At the HSE06 level, W_Zn-H complex near the a-Al₂O₃/a-InGaZn₄O₇ interface (0.0 Å into the a-Al₂O₃ from interface 1) (remark: one site in one model; the passivant doesn't stay bonded at the defect; its depth differs with its charge; this method missed its lab check) shows an isotropic W-183 hyperfine coupling of the atom with the most spin (charge state +4) of -165.5 MHz. At the HSE06+D3(BJ) level, a Se vacancy decorated with O near the amorphous Al₂O₃/monolayer WSe₂ interface (1L-WSe₂ side of interface 1, defect-interface separation 1.6 Å) (remark: one site in one model; this method missed its lab check) shows an isotropic W-183 hyperfine coupling of the atom with the most spin (charge state -1) of 18.1 MHz. According to HSE06, W on Hf's site near the interface of monoclinic HfO2(001) on amorphous SiO2 (site bonded to 7 O atoms, 1.1 Å on the monoclinic HfO₂ side of interface 2) (remark: one site in one model; this method missed its lab check) has an isotropic W-183 hyperfine coupling of the atom with the most spin (charge state -2) of 21.2 MHz.